Calculated properties

| compound | space group | theory | result |
|---|---|---|---|
| triclinic C8H7NO4S | P-1 | r2SCAN+rVV10 | mean Bader charge (C) 0.20 e; mean Bader charge (H) 0.19 e; mean Bader charge (O) -0.88 e; mean Bader charge (N) 0.31 e; mean Bader charge (S) 0.23 e |
| tetragonal strontium palladium silver antimonide (Sr2Pd4AgSb3) | P-4m2 | r2SCAN | mean Bader charge (Sr) 1.45 e; mean Bader charge (Pd) -0.63 e; mean Bader charge (Ag) -0.10 e; mean Bader charge (Sb) -0.09 e |
| triclinic CH5SeSBr3 | P1 | r2SCAN+rVV10 | mean Bader charge (C) -0.15 e; mean Bader charge (H) 0.12 e; mean Bader charge (Se) 0.36 e; mean Bader charge (S) 0.24 e; mean Bader charge (Br) -0.35 e |
| tetragonal Y-Au-Zn-Ga compound Y2Au4ZnGa3 | P-4m2 | r2SCAN | mean Bader charge (Y) 1.82 e; mean Bader charge (Au) -1.21 e; mean Bader charge (Zn) 0.27 e; mean Bader charge (Ga) 0.31 e |
| monoclinic Mg-Ni-In compound MgNi2In2 | P21/m | r2SCAN | mean Bader charge (Mg) 1.57 e; mean Bader charge (Ni) -0.83 e; mean Bader charge (In) 0.04 e |
| MgMn3Cl8 | R-3m | r2SCAN+U+rVV10 | mean Bader charge (Mg) 1.74 e; mean Bader charge (Mn) 1.45 e; mean Bader charge (Cl) -0.76 e |
| orthorhombic Mg-Rh-Pt compound Mg2RhPt5 | Pbam | r2SCAN | mean Bader charge (Mg) 1.66 e; mean Bader charge (Rh) -0.23 e; mean Bader charge (Pt) -0.62 e |
| tetragonal ytterbium palladium gold silicide (Yb2Pd3AuSi4) | P-4m2 | r2SCAN | mean Bader charge (Yb) 1.51 e; mean Bader charge (Pd) -0.78 e; mean Bader charge (Au) -1.04 e; mean Bader charge (Si) 0.09 e |
| Na6UO6 | R-3 | r2SCAN | mean Bader charge (Na) 0.86 e; mean Bader charge (U) 2.88 e; mean Bader charge (O) -1.34 e |
| monoclinic rubidium thallium scandium fluoride (RbTl2ScF6) | P21/c | r2SCAN | mean Bader charge (Rb) 0.90 e; mean Bader charge (Tl) 0.87 e; mean Bader charge (Sc) 2.23 e; mean Bader charge (F) -0.81 e |
| hexagonal Zr-Pb compound Zr5Pb3 | P63/mcm | r2SCAN | mean Bader charge (Zr) 1.03 e; mean Bader charge (Pb) -1.72 e |
| monoclinic vanadium tungsten sulfide (V2WS6) | C2/m | r2SCAN+rVV10 | mean Bader charge (V) 1.55 e; mean Bader charge (W) 1.54 e; mean Bader charge (S) -0.77 e |
| Rb3Ag2CaF9 | P-3m1 | r2SCAN | mean Bader charge (Rb) 0.91 e; mean Bader charge (Ag) 1.24 e; mean Bader charge (Ca) 1.65 e; mean Bader charge (F) -0.76 e |
| Gd2Sc2BI5 | C2/m | r2SCAN+rVV10 | mean Bader charge (Gd) 1.51 e; mean Bader charge (Sc) 1.53 e; mean Bader charge (B) -2.44 e; mean Bader charge (I) -0.73 e |
| monoclinic rubidium cerium bromide (Rb3CeBr6) | P21/c | r2SCAN+U | mean Bader charge (Rb) 0.86 e; mean Bader charge (Ce) 2.00 e; mean Bader charge (Br) -0.77 e |
| ScZr2Ni9 | R-3m | r2SCAN | mean Bader charge (Sc) 1.63 e; mean Bader charge (Zr) 1.52 e; mean Bader charge (Ni) -0.52 e |
| X2-Lu2SiO5 | C2/c | r2SCAN | mean Bader charge (Lu) 2.25 e; mean Bader charge (Si) 3.31 e; mean Bader charge (O) -1.56 e |
| monoclinic lithium calcium chromium nitride (Li4Ca3Cr2N6) | C2/m | r2SCAN | mean Bader charge (Li) 0.86 e; mean Bader charge (Ca) 1.45 e; mean Bader charge (Cr) 1.47 e; mean Bader charge (N) -1.79 e |
| triclinic hafnium zirconium oxide (HfZr3O8) | P-1 | r2SCAN | mean Bader charge (Hf) 2.73 e; mean Bader charge (Zr) 2.69 e; mean Bader charge (O) -1.35 e |
| MgRu2Sb | Fm-3m | r2SCAN | mean Bader charge (Mg) 1.61 e; mean Bader charge (Ru) -0.93 e; mean Bader charge (Sb) 0.24 e |
| trigonal LaFeTeO6 | P-31c | r2SCAN+U | mean Bader charge (La) 2.32 e; mean Bader charge (Fe) 1.94 e; mean Bader charge (Te) 3.44 e; mean Bader charge (O) -1.28 e |
| monoclinic rubidium zinc indium iodide (RbZnInI4) | P21/m | r2SCAN+rVV10 | mean Bader charge (Rb) 0.83 e; mean Bader charge (Zn) 0.79 e; mean Bader charge (In) 0.69 e; mean Bader charge (I) -0.58 e |
| orthorhombic Mg-Ga compound Mg3Ga8 | Immm | r2SCAN | mean Bader charge (Mg) 1.52 e; mean Bader charge (Ga) -0.57 e |
| trigonal lithium gallium hafnium bromide (LiGaHfBr6) | P-31c | r2SCAN+rVV10 | mean Bader charge (Li) 0.91 e; mean Bader charge (Ga) 0.72 e; mean Bader charge (Hf) 2.32 e; mean Bader charge (Br) -0.66 e |
| monoclinic bismuth protactinium telluride (BiPaTe4) | P2/m | r2SCAN+rVV10 | mean Bader charge (Bi) 0.83 e; mean Bader charge (Pa) 1.89 e; mean Bader charge (Te) -0.68 e |
| orthorhombic tantalum platinum germanide (TaPtGe) | Pnma | r2SCAN | mean Bader charge (Ta) 1.25 e; mean Bader charge (Pt) -1.14 e; mean Bader charge (Ge) -0.12 e |
| Gd2WO6 | C2/c | r2SCAN | mean Bader charge (Gd) 2.21 e; mean Bader charge (W) 3.06 e; mean Bader charge (O) -1.25 e |
| Rb2InNp3O12 | C2/m | r2SCAN+U | mean Bader charge (Rb) 0.93 e; mean Bader charge (In) 2.06 e; mean Bader charge (Np) 2.91 e; mean Bader charge (O) -1.05 e |
| weberite-type Na2NiInF7 | Pnma | r2SCAN+U | mean Bader charge (Na) 0.91 e; mean Bader charge (Ni) 1.50 e; mean Bader charge (In) 2.20 e; mean Bader charge (F) -0.79 e |
| rhombohedral copper manganese tin sulfide (Cu2MnSn3S8) | R-3m | r2SCAN | mean Bader charge (Cu) 0.60 e; mean Bader charge (Mn) 1.29 e; mean Bader charge (Sn) 1.66 e; mean Bader charge (S) -0.93 e |
| cubic Rh-Cu-In compound Rh2CuIn | Fm-3m | r2SCAN | mean Bader charge (Rh) -0.46 e; mean Bader charge (Cu) 0.19 e; mean Bader charge (In) 0.73 e |
| tetragonal Pd7InSb2As2 | I4/mmm | r2SCAN | mean Bader charge (Pd) -0.28 e; mean Bader charge (In) 0.82 e; mean Bader charge (Sb) 0.41 e; mean Bader charge (As) 0.15 e |